Simulation summary

hybrid DFT (HSE06) gives the neutral hydrogen interstitial (Hᵢ) in Pd₄Ag₂Cu₃ (space group C2/m) (36-atom cell, chemical potentials of the pure elements) (remark: doubtful: it includes the strain energy of another functional's geometry) a formation energy of -0.25 eV.
PET-MAD-S 1.6 (machine-learned potential) gives a neutral I-on-Te antisite in BaTeI (space group C2/m) (30-atom cell, from the pure elements) a formation energy of -0.62 eV.